Computed values

Compound	Space group	Case	Theory	Result	observed
zircon-type ZrSiO4	-	temperature: 300	r2SCAN	lattice thermal conductivity κL in the c direction at 300 K from the phonon BTE with the r2SCAN functional 23.74 W/m·K	thermal conductivity = 4.05 W/(m K) (zircon, single crystal, along c, 311 K, natural mineral, high vacuum apparatus)
KBaHfTaO6	F-43m, #216	-	r2SCAN	total magnetic moment per atom 0.00 Bohr magnetons per atom	-
PbNd2S4	I-42d, #122	(100)-oriented surface	r2SCAN	E_surf 0.52 J m-2	-
CaBi3Ge3Sb5O24	P3	-	HSE06	calculated min. direct gap 3.88 eV	-
Sr2Y4Bi3O4Te	P4/mmm, #123	-	r2SCAN	mean atomic volume 24.0 Å³/atom	-
NaMoO2	R-3m	-	r2SCAN+U	crystal density 5.35 g cm⁻³; energy above the lowest-energy combination of other phases -82 meV per atom	-
Ge2SbO6	P42/mnm	-	r2SCAN+rVV10	total magnetic moment per atom 0.00 Bohr magnetons per atom	-
Rb2TlP7	Cc, #9	-	r2SCAN+rVV10	calculated min. direct gap 1.82 eV	-
V2GeC MAX phase	-	-	r2SCAN	mean atomic volume 11.7 Å³/atom	-
RbSrBiO3	P213, #198	-	r2SCAN	shear elastic modulus 10 GPa; modulus of elasticity 26 GPa	-
CuAlSi2As4	I-42m, #121	-	r2SCAN	shear elastic modulus 49 GPa; modulus of elasticity 123 GPa	-
NaBa2InTe3	R3m	-	r2SCAN+rVV10	total magnetic moment per atom 0.00 Bohr magnetons per atom	-
Mn3Al3Si2N8	P3m1, #156	-	r2SCAN	crystal density 4.03 g cm⁻³; energy above the lowest-energy combination of other phases 89 meV per atom; energy of cohesion 5.38 eV atom⁻¹	-
Ag2MgSnTe4	I-4, #82	temperature: 900, bands: hse06, carriers: electrons, doping: 19	phonons at Γ and the response to a field (r2SCAN+rVV10)	AMSET input static dielectric constant ε0 11.3; effective phonon energy for polar optical scattering 21 meV	-
AsOCl	P212121, #19	(101)-oriented surface	r2SCAN+rVV10	E_surf 0.15 J m-2	-
Li3BaSrNbN4	Cc, #9	-	HSE06	total magnetic moment per atom 0.00 Bohr magnetons per atom	-